Calculated properties

formula	case	method	remark	result
bare tetragonal SrTiO3(001), TiO2-ended	ordered monolayer of the alcohol C10H5F17O (R-OH → RO* + H*, R = 1H,1H,2H,2H-perfluorodecyl, H* on a surface anion), coverage 2.2 molecules nm⁻², 2 per surface cell	rev-vdW-DF2	this kind of calculation missed its lab check	monolayer thickness (top atom of the uncoated surface to top atom of the molecules, excluding H) 10.5 angstrom
vitreous ZrSiO4	one Kr atom, guest in the most stable position of one cell, its centre 2.41 Å from the nearest atom of the empty glass, nearest guest–host pair Kr–O at 2.69 Å	rev-vdW-DF2 on r²SCAN+rVV10 geometries	not checked against measurements; a learned potential made the glass	E_sol (vs. free gas, < 0 if bound) 0.98 eV